zinc blende beryllium selenide; r²SCAN; electron density-of-states effective mass 0.82 mₑ; effective density of states in the conduction band at 300 K 1.9e+19 cm⁻³; gap to the next-higher conduction band 1.54 eV; effective mass (holes) 0.56 mₑ; valence band DOS mass 1.9 mₑ; valence-band effective DOS at 300 K 6.5e+19 cm⁻³